First-principles data

Zn_Al at the Σ5 (310)[001] STGB of CsCl-type RuAl, solute at the most compressed Al site of the GB, 1 atom per 0.84 nm² by r²SCAN (remark: not checked against measurements) → segregation energy relative to a substitutional site in bulk RuAl (negative = favorable segregation) -0.15 eV
fluorinated β-Ga2O3(010), with 11.6 F per nm², ligand transfer F* + AlH(CH3)2 → H* + AlF(CH3)2, which hands H to a top Ga atom (originally bonded to 3 F and 2 O), 1.37 nm² cell by transition-state theory on RPBE//r2SCAN+rVV10 (remark: r2SCAN+rVV10 missed its lab check on barriers; a lower path may exist; the products lie above the transition state; the surface is metastable, as it has a lower form) → log10 of the kinetic constant in s⁻¹ for the adsorbed molecule passing over the barrier at 150 °C 8.3, log10 of the kinetic constant in s⁻¹ for the adsorbed molecule passing over the barrier at 250 °C 9.2, log10 of the kinetic constant in s⁻¹ for the adsorbed molecule passing over the barrier at 350 °C 9.8